Simulation summary

| crystal | space group | functional | magnetic moment [μB per atom] |
|---|---|---|---|
| Ti3O(CO3)5 | P1, triclinic | r²SCANh | 0.00 |
| Ag2CdSnTe2Se2 | Fmm2, orthorhombic | r²SCAN | 0.00 |
| V20GaSi4C7 | Cmm2 | r²SCAN | 0.00 |
| Ba2Ca(BO3)2 | C2/m, monoclinic | r²SCAN+rVV10 | 0.00 |